Compound  Symmetry  System  Functional  Remark  Result
monolayer of MoS2  -  one impact of a neutral 25 eV H atom, incident along the normal, on a line that passes 1.44 Å from S at the top and 1.89 Å from S at the top, slab at 0 K, depths below the host's highest atom, negative above it  r2SCAN molecular dynamics  one trajectory, not a mean  nearest-neighbor distance dNN of the projectile at 5.6 fs 1.49 Å; nearest-neighbor distance dNN of the projectile at 6.1 fs 1.45 Å; nearest-neighbor distance dNN of the projectile at 7.4 fs 1.63 Å; nearest-neighbor distance dNN of the projectile at 9.3 fs 1.60 Å; nearest-neighbor distance dNN of the projectile at 10.2 fs 1.92 Å; nearest-neighbor distance dNN of the projectile at 12 fs 2.88 Å
the reaction NH3* → NH2* + H* on Ru(0001) precovered with 11.8 O per nm²  -  1.02 nm² cell  harmonic transition-state theory on rev-vdW-DF2  this method missed its lab check on clean surfaces' barriers  log10(k1/s⁻¹), forward step, T = 200 °C -4.8; log10(k1/s⁻¹), forward step, T = 300 °C -1.6; log10(k1/s⁻¹), forward step, T = 400 °C 0.6; log10(k_rev/s⁻¹) at 300 °C, per site at unit coverages 9.4
BN  F-43m  interstitial Ni, neutral, 1e20 defects/cm³  PBEsol (partly with r2SCAN force constants) + T-matrix and Boltzmann transport  the same calculation in r2SCAN missed its lab check; rough, as a distortion around the defect is nearly unstable  κ_lat(200 K) 225 W/m·K; κ_lat(400 K) 205 W/m·K; κ_lat(600 K) 194 W/m·K
Ru substituting for Ta in amorphous Ta2N  -  mean over sites  DFT (r2SCAN)  not checked against measurements; a learned potential made the glass; sites were chosen for an easy hop of the host's atom  ΔE‡ for the hop into a neighboring Ta vacancy 0.39 eV
clean m-HfO2(-111)  -  reaction Hf* + SiBr4(g) → [1 Si in Hf's place]* + HfBr4(g) at a top Hf atom (originally bonded to 6 O), 1.31 nm² cell  RPBE//r2SCAN+rVV10  not checked against measurements  energy change of the conversion reaction 0.45 eV
the gas-phase dissociative electron attachment e⁻ + H2NO → HNO + H⁻  -  -  PBE0-D3(BJ)//ωB97X-D3(BJ)  not checked against measurements  thermodynamic threshold (T = 0 K) 2.36 eV
the reaction TiCl4(g) + 4 SiH3CH3(g) → TiSi2(s) + 2 SiCl2(g) + 4 H2(g) + 4 CH4(g)  -  -  CCSD(T) with measured sublimation enthalpies and rev-vdW-DF2's formation energy of the solid  -  reaction enthalpy at 298 K 1.14 eV
amorphous InGaZnO4 (cooled at 270 K/ps)  -  O atom (bonded to 2 Ga and 1 Zn; 2.60 Å from the defect) at interstitial H (charge -1; as H on metal; nearest metals Zn at 1.7 Å, In at 1.9 Å, Zn at 2.6 Å, Ga at 2.8 Å and Ga at 3.0 Å)  DFT (r2SCAN)  not checked against measurements; a learned potential made the glass; usually not the lowest form at this charge; without the cell's charged background, about 0.2 eV higher per unit of positive charge; with the core hole its sign may differ  initial-state ΔBE(O 1s) vs. the O mean in the defect-free film 0.01 eV; initial-state O 1s core-level binding energy shift relative to the same atom in the defect-free structure -0.25 eV
layer of C adatoms on the Si-terminated (111) surface of NiSi2  -  1.15 nm² cell  r2SCAN+rVV10//rev-vdW-DF2  not checked against measurements; the surface itself rearranges; lies above a mixture of thinner and denser layers in rev-vdW-DF2  average formation energy per adsorbate with respect to CH4 and H2 gases, 3.5 adsorbates/nm² 3.36 eV
amorphous indium-gallium oxide (1:5 In:Ga)  -  O atom (bonded to 3 Ga; 3.54 Å from the defect) at an O vacancy (charge 0; the missing O was bonded to 3 Ga; nearest metals Ga at 1.4 Å, Ga at 1.5 Å, Ga at 2.3 Å, Ga at 2.7 Å and Ga at 3.4 Å)  HSE06 on r2SCAN geometries  such values missed their lab check; a learned potential made the glass; includes a lasting rearrangement of the glass  ¹⁷O quadrupole coupling constant (C_Q) 6.24 MHz
Si3N4(0001) (β phase, OH: 6.0 nm⁻², NH: 6.0 nm⁻²)  -  surface O atom (bonded to Si, and to Hf of the adsorbate; level with the adsorbate-free surface's top heavy atom) beside the adsorbed product of the step O-H* + HfCl4 → O-HfCl3* + HCl, coverage 0.67 per nm²  r2SCAN ΔSCF on r2SCAN+rVV10 geometries  its lab check passed, but had no case like this; the surface is metastable, as it has a lower form; the product may have lower forms  O 1s BE (vs. E_vac of the adsorbate-free surface, one-point calibration to experiment) 537.41 eV
the aqueous cleavage of the V-O bond of VO(OH)2-OVO(OH)2 (a cluster model of V2O5) by H3PO4  -  3 further explicit waters, etchant at 1 mol/L, a path on which the metal first binds the new group  PBE0-D3(BJ)/SMD//B3LYP-D4  this method missed its lab check; includes the metal's uptake of water; the metal may hold too few waters; forms with a further bridge, which can be much lower, were left out  ΔG(separated reactants → reactant complex) at 25 °C 16.8 kJ mol⁻¹; G(TS1) − G(separated reactants) for V–O formation at 25 °C 41.0 kJ mol⁻¹; free energy of intermediate 1 (bond not yet cleaved, new ligand other than water bound to the metal) at 25 °C with respect to the separated reactants -11.1 kJ mol⁻¹; Gibbs free energy of the second intermediate (bond intact, new non-water ligand on the metal) relative to the separated reactants at 25 °C 36.3 kJ mol⁻¹; ΔG(TS3, V–O cleavage) vs. separated reactants at 25 °C 46.3 kJ mol⁻¹; Gibbs free energy of the product complex relative to the separated reactants at 25 °C 17.7 kJ mol⁻¹
product complex of the gas-phase ligand exchange Al(CH3CH(CH3)O)(CH3)2 + AlCl3 → Al(CH3CH(CH3)O)(CH3)Cl + Al(CH3)Cl2  -  singlet  ωB97M-V//ωB97X-D3(BJ)  not checked against measurements  H_rel (298 K, separated reactants as zero) -239.7 kJ mol⁻¹
Ni(TMEDA)Cl2* conversion to Ni(TMEDA)Cl* by reaction with AlH(CH3)2* (by-product AlH(CH3)2Cl*) on the Al/Ni-terminated NiAl(110) slab  -  tmeda: tetramethylethylenediamine  r2SCAN+rVV10//rev-vdW-DF2  the same calculation in rev-vdW-DF2 missed its lab check; only an estimate, as no saddle converged; further bonds break past the saddle  barrier height from the separately adsorbed reactants 0.34 eV
clean, 2×1-reconstructed (001) face of silicon  -  band of the rock of GeH3 bonded to Si (mixed with the motion of the slab's own bonds; 2 modes per cell) at the reacting site after the step GeH4(g) → GeH3* + H* (at the two atoms of one dimer (bare Si and bare Si)), 2.4 nm² cell  rev-vdW-DF2  not checked against measurements; the product may have lower forms  out-of-plane IR intensity per cell 1.5 km/mol
asymmetric 22.6° grain boundary (13 -11 3)/(7 13 -9) (Σ13) in fluorite CoSi2  -  -  PBEsol + Landauer transport  the same calculation in r2SCAN missed its lab check on pure metals' clean boundaries; may not be converged  specific resistance 1.88 fΩ m²; average electron reflection coefficient, incident from the (13 -11 3) grain 60.2 %; average electron reflection coefficient, incident from the (7 13 -9) grain 60.8 %; G/A (Landauer) 0.3220 ×10¹⁵ S/m²